Simulation summary

Q: What does r2SCAN meta-GGA give for Ni₉LaCa₂ (#166)?
A: The resistivity times mean free path along worst axis is 20.8 ×10⁻¹⁶ Ω m² and the spin polarisation of current is 3 %.

Task: estimate the r²SCAN+rVV10 result for NpPb₂TlBr₈ (#10).
Answer: site moments (Np) 3.75 μB

Q: What does r2SCAN meta-GGA give for ScSe (P63/mmc)?
A: The electrons per atom (filled shells, Sc 3d) is 1.9, the band centre from the Fermi level (filled shells, Sc 3d) is -3.06 eV, the electrons per atom (filled shells, Se 4p) is 4.7 and the band centre from the Fermi level (filled shells, Se 4p) is -4.87 eV.

Task: estimate the HSE06 hybrid DFT result for Ag₂SrGeF₈ (#10).
Answer: theoretical least direct gap 3.70 eV and theoretical band gap with spin-orbit coupling 3.66 eV

Task: estimate the r²SCAN+rVV10 shifted to the HSE06 gap result for B₃S₃Br₃ (#14).
Answer: onset of direct absorption at 1 per μm 4.63 eV, theoretical onset above band gap 0.22 eV, onset of direct absorption at 10 per μm 4.78 eV, direct absorption at 589 nm 0.00 per μm and efficiency of an ideal solar cell 0.5 μm thick by direct absorption 0.0 %

Task: estimate the r2SCAN meta-GGA result for Ga₅Co (#140).
Answer: permittivity at 633 nm (ε1) 14 and permittivity at 633 nm (ε2) 53

Task: estimate the r²SCAN+rVV10 result for InSrBr₂Cl (#11).
Answer: nearest neighbours (Sr–Cl) 2.92 Å, nearest neighbours (Sr–Br) 3.06 Å and nearest neighbours (In–Br) 3.08 Å

Task: estimate the r2SCAN meta-GGA result for CuY₄C₂S (#187).
Answer: mean Bader basin volume (Y) 15.0 Å³, mean Bader basin volume (Cu) 27.1 Å³, mean Bader basin volume (C) 20.8 Å³ and mean Bader basin volume (S) 26.8 Å³

Q: What does r2SCAN meta-GGA give for Zn₃AgZr₄ (#123)?
A: The mean Bader charge (Zr) is 1.14 e, the mean Bader charge (Ag) is -1.32 e and the mean Bader charge (Zn) is -1.08 e.

Q: What does r²SCAN+rVV10 give for BiSb₂Se₄ (#63)?
A: The colour CIELAB (L*) is 80, the colour CIELAB (a*) is 0.00, the colour CIELAB (b*) is -1 and the colour CIELAB (C*) is 1.

Q: What does r2SCAN meta-GGA give for In₃PtRhTi₃ (#174)?
A: The field gradient Vzz (Ti) is 4.51 ×10²¹ V/m², the field gradient's asymmetry (Ti) is 0.17, the quadrupole coupling size (Ti) is 26.9 MHz, the highest NQR line (Ti) is 5.75 MHz, the field gradient Vzz (Rh) is 6.12 ×10²¹ V/m² and the field gradient's asymmetry (Rh) is 0.83.

Task: estimate the r²SCAN+U shifted to the HSE06 gap result for AlFe₂YSr₂O₇ (#46).
Answer: refractive index at long wavelengths 1.96, electronic permittivity 3.83, refractive index at 589 nm 2.02, birefringence at long wavelengths 0.022, birefringence at 589 nm 0.041 and onset of direct absorption at 1 per μm 2.71 eV